Computed values

aqueous [VO2F(OH)]⁻ (tetrahedral, singlet) was studied in B3LYP-D4/C-PCM with no outer waters, where its bond length from V to F equals 1.808 Å, its bond length from V to oxo equals 1.625 Å and its bond length from V to hydroxide equals 1.813 Å.

Within B3LYP-D4/C-PCM with no outer waters, aqueous [VF(H2O)5]²⁺ (octahedral, triplet) is found to have a bond length from V to F of 1.816 Å, a shortest bond length from V to water of 2.028 Å and a longest bond length from V to water of 2.074 Å.